Ge vacancy near the SiO2/strained Si0.75Ge0.25(001) interface (in-plane lattice parameter of Si), 4.7 Å deep in Si0.75Ge0.25 from interface 2, site coordinated by 1 Ge and 3 Si by r2SCAN (remark: one site in one model; shallow levels aren't counted; a nearby site is lower; a lower state of another sort isn't counted; the defect moves or rebonds away from this site) -> equilibrium charge state with EF = E_VBM of Si0.75Ge0.25 0.00 e, q (EF at Si0.75Ge0.25 CBM) -1 e